- rutile TiO2, Ag_Ti center, defect charge of -3: r²SCAN (remark: such values missed their lab check, which had only other elements) initial-state Ti 2p binding-energy shift from the perfect crystal (mean over 2 atoms 2.9 Å from the defect's centre) -0.40 eV, initial-state Ti 2p binding-energy shift from the perfect crystal (mean over 4 atoms 3.5 Å from the defect's centre) -0.38 eV, initial-state Ti 2p binding-energy shift from the perfect crystal (mean over 2 atoms 3.6 Å from the defect's centre) -0.26 eV
- clean ZrN(100) surface, ordered monolayer of the carboxylic acid C5H10O2 (R-COOH → RCOO* + ½ H2, R = butyl), molecular coverage 3.18 nm⁻², 1 per periodic cell: optB88-vdW on rev-vdW-DF2 geometries (remark: not checked against measurements; noisy by about 0.05 eV) work function of the uncoated surface 2.70 eV
- Cl loss from adsorbed SiHCl3 to give SiHCl2* and Cl* on the Ni/Si termination of NiSi(111) after preadsorption of 8.6 CO/nm², surface cell area 1.16 nm²: harmonic transition-state theory on r2SCAN+rVV10//rev-vdW-DF2 (remark: the same calculation in rev-vdW-DF2 missed its lab check on clean surfaces' barriers; the barrier may be too high, as the path starts above the reactants' lowest state; the surface itself rearranges; the layer rearranges into a higher form than its reference, and a lower one may exist; further bonds break past the saddle) log10 of the reaction probability per collision from the gas (300 °C, if the layer doesn't block it) -23.2
- orthorhombic antipolar Hf0.5Zr0.5O2 (space group No. 61, Pbca) containing barium on 3.12% of its cation sites and charge-balancing oxygen vacancies on 1.56% of its O sites, coherent with the (111) plane of the polar phase at -1% biaxial strain, in its own most stable orientation, one SQS supercell (Zr16Hf15BaO63): r2SCAN+rVV10 effective coordination number of Ba 7.2, mean bond length of Ba 2.614 Å, effective coordination number of Hf 6.7, mean bond length of Hf 2.124 Å, effective coordination number of Zr 6.7, mean bond length of Zr 2.142 Å
- amorphous InGaZnO4 surface model (OH coverage = 6.9 nm⁻²), band of the O-H stretch of hydrogen-bonded OH bonded to Ga and In (the lower in wavenumber of 2 such; one mode per cell) at the reacting site before the step O-H* + O-WF5* → (O)2WF4* + HF (earlier: WF6 binds at O-H and loses F as HF), cell area 1.2 nm²: r2SCAN+rVV10 (remark: such values missed their lab check in r2SCAN+rVV10; one small patch, and a learned potential made the glass; rough for a hydrogen-bonded group) anharmonic wavenumber (Morse estimate) 2984 cm-1
- gaseous Cr(CO)4(NCMe), name: (acetonitrile)tetracarbonylchromium: B2GP-PLYP-D3(BJ)//ωB97X-D3(BJ) (remark: not checked against measurements; the double hybrid and the other functionals disagree; spin-contaminated) vertical electron affinity -0.20 eV
- Ge vacancy near the SiO2/Si0.5Ge0.5(001) interface (Si0.5Ge0.5 strained to Si), 9.1 Å into Si0.5Ge0.5 from interface 2, local environment 2 Ge + 2 Si: HISS (remark: one site in one model; not converged with the cell's size; the same calculation in HSE06 missed its lab check) effective correlation energy U (charge 0) 0.42 eV
- Mg on W's site in free-standing monolayer 2H-WSe2: rev-vdW-DF2 (remark: such values missed their lab check) transition level below conduction band (-1/-2) -0.12 eV
- (NH2 + H)/Si(100)-(2×1) (one pair per dimer, all NH2 on one side of the row), C atom (in CH2O2; bonded to H and 2 O, and to Si of the surface) of reacted HCOOH (inserted into a surface Si-Si bond), at a coverage of 0.85/nm²: r2SCAN ΔSCF on r2SCAN+rVV10 geometries (remark: not checked against measurements; other products may be lower) core-level C 1s binding-energy shift (relative to C bonded to H and 2 O in gaseous HCOOH) -4.40 eV, initial-state part of the C 1s shift (relative to C bonded to H and 2 O in gaseous HCOOH) -1.08 eV, final-state (screening) part of the C 1s shift (relative to C bonded to H and 2 O in gaseous HCOOH) -3.32 eV
- Ta4N3 (I4/mmm), substitutional vanadium impurity at the Ta site, ordered-vacancy NaCl-type structure, most stable of the symmetry-inequivalent sites: RPBE on r2SCAN geometries (remark: not checked against measurements) solution energy (against bulk V and bulk Ta) -0.10 eV
- Si30B8O72 glass (a borosilicate with cation ratio B:Si = 4:15), reaction B-O + HCl → B-Cl + H-O of one molecule with one B-O bond, at one 1.37 Å bond picked as typical, with the attacked B bonded to 3 O, and the leaving O to 1 B and 1 Si at an angle of 131° to the bond, before the molecule comes: r2SCAN+rVV10 (remark: the glass is a bond-switching model) Bader charge of the attacked B 2.43 e, Bader charge of the leaving O -1.62 e
- H adatom on Si-terminated tetragonal MoSi2(112) at a (CH3)3CN precoverage of 2.4 nm⁻², surface cell area 1.65 nm²: RPBE//rev-vdW-DF2 (remark: the same calculation in rev-vdW-DF2 missed its lab check on clean surfaces) formation energy (against H2(g)) -0.50 eV
- a 4-atom Fe cluster on bare β-Si3N4(0001), lowest form found, unreacted with the surface: rev-vdW-DF2 (remark: the same calculation in r2SCAN+rVV10 missed its lab check; an atom lies within the surface; includes a change of depth between the clusters; the surface is metastable, as it has a lower form) energy to detach one atom as an isolated adatom -0.12 eV
- 4H-SiC, Mo_Si center, 4H polytype, quasi-cubic silicon site, -1 charge state, spin-3/2, approximately Cs symmetry: DD-PBE0 on HSE06 geometries net spin on all the C atoms 0.51 electrons, net spin on all the Mo atoms 1.87 electrons, net spin on all the Si atoms 0.62 electrons
- Sr-Zr co-doped wurtzite GaN with 12.5% Sr and 12.5% Zr on the cation sites, σ = 0, Ga36Sr6Zr6N48 SQS (one configuration), homogeneous P reversal, wurtzite → h-BN-like → inverted wurtzite: HSE06 on r2SCAN+rVV10 geometries computed band gap (at the transition state) 2.09 eV
- reaction SiH3Cl* → SiH3* + Cl* on Si-terminated tetragonal WSi2(112) precovered with 4.0 N(CH3)2 per nm², surface cell area 1.24 nm²: harmonic transition-state theory on RPBE//rev-vdW-DF2 (remark: the barrier may be too high, as the path starts above the reactants' lowest state) log10 of the backward rate constant in s⁻¹ (300 °C, per site at unit coverages) -10.1, log10 of the reaction probability per collision from the gas (300 °C, if the layer doesn't block it) -28.3
- N(CH3)2-precovered (3.9 nm⁻²), Si-terminated NbSi2(10-12) with adsorbed SiHCl3, surface cell area 1.53 nm²: r2SCAN+rVV10//rev-vdW-DF2 (remark: the same calculation in rev-vdW-DF2 missed its lab check on clean surfaces) adsorption energy (negative if bound) -0.42 eV
- isolated Hf adatom on the bare GaN(10-10) surface: r2SCAN+rVV10 (remark: this method missed its lab check on metal adatoms; a lower site may have been missed; the program warned about an electronic state; one such structure, met by chance) adsorption energy from the free atom, once it has entered or rearranged the surface -7.895 eV
- 2H-MoSe2 (P63/mmc) with Br on 2.08% of the Se sites (6.7×10²⁰ cm⁻³), bulk layered crystal, periodic array of neutral dopants, at the undoped r2SCAN+rVV10 lattice, no spin-orbit coupling: r2SCAN on r2SCAN+rVV10 geometries (remark: not checked against measurements) shift of the valence band edge on doping (aligned at the host's cores) -0.023 eV, spectral weight kept by the valence band edge 99 %, share of the valence band edge on Br 0.1 %, shift of the conduction band edge on doping (aligned at the host's cores) -0.066 eV, spectral weight kept by the conduction band edge 90 %, share of the conduction band edge on Br 1.8 %
- hydroxylated α-Al2O3(0001), with 15.3 bridging OH per nm², gain peak (mostly the bend of CH bonded to two C and Ru) in the infrared difference spectrum (after less before, reacting groups only, field normal to the surface, 20 cm-1 line width) of the step O-H* + Ru(EtCp)2 → O-Ru(EtCp)* + EtCpH, 1.4 nm² cell: r2SCAN+rVV10 (remark: not checked against measurements; the product may have lower forms) infrared intensity gained (per cell, as that of one line of the same height) 2.0 km/mol
- m-HfO2, Ta_Hf-Y_Hf associate, lowest-energy configuration for each charge state: HSE (remark: the supercell may bias an open shell's anisotropy; its two charges lie on unlike sites or axes; not checked against measurements) transition level above the valence band top at a hydrostatic volume change of -1.5% (0/-1) 4.835 eV, transition level above the valence band top at a hydrostatic volume change of +1.5% (0/-1) 4.756 eV, transition level above the valence band top at -2% biaxial strain in the (001) plane (0/-1) 4.945 eV, transition level above the valence band top at +2% biaxial strain in the (001) plane (0/-1) 4.672 eV, transition level above the valence band top at -1% strain under uniaxial stress along [100] (0/-1) 4.839 eV, transition level above the valence band top at +1% strain under uniaxial stress along [100] (0/-1) 4.733 eV
- amorphous GaZnO_x (Ga/Zn = 1/5), Zn atom (bonded to 4 O; 3.91 Å from the defect) at an O vacancy holding one H (charge +1; as H on metal; the missing O was bonded to 4 Zn; nearest metals Zn at 1.6 Å, Zn at 2.0 Å, Zn at 2.1 Å, Zn at 2.9 Å and Zn at 3.5 Å): r²SCAN (remark: such values missed their lab check; a learned potential made the glass; the sign means little, as η is near 1) quadrupole coupling C_Q of ⁶⁷Zn -20.3 MHz, field-gradient asymmetry η 0.95
- monoclinic ZrO2 (P21/c), Hf_Zr-La_Zr associate, charge 0, spin 1/2, about C1 symmetry, nucleus: O with 1 O at 2.11 Å, 3 Zr at 2.21 to 2.25 Å and 1 Hf at 2.50 Å, 2.11 Å from the atom with the most spin: HSE (remark: a lower, rearranged state exists) principal ¹⁷O hyperfine value (smallest in size) 1.27 MHz, principal ¹⁷O hyperfine value (middle in size) 2.21 MHz, principal ¹⁷O hyperfine value (largest in size) -227 MHz, core-polarization part of the isotropic ¹⁷O hyperfine coupling 65.6 MHz
- gas-phase ligand exchange between WH2(O)Cl2 and AlH3 to form WH3(O)Cl and AlH2Cl: ωB97X-D3(BJ) reaction entropy at 298 K and 1 bar 15.7 J/(mol K), zero-point contribution to the reaction enthalpy 5.0 kJ/mol